compound & system & theory & remark & Fermi level, counted upwards from the conduction band minimum, at which the ion takes two electrons and parts into a neutral O vacancy and a distant ion (charge +1) [eV] \\
\hline
F on O's site in amorphous InGaZnO4 (cooled at 270 K/ps) & at an O site originally bonded to Zn at 1.87 Å, Zn at 1.98 Å, In at 2.08 Å, In at 2.22 Å & DD-PBE0 & a learned potential made the glass; not checked against measurements; one site in one model & 0.30 \\
chlorine incorporated in place of oxygen in an amorphous Ga-Zn-O network (Ga-to-Zn ratio of 1 to 1) & site mean & DD-PBE0 & a learned potential made the glass; not checked against measurements & -0.46 \\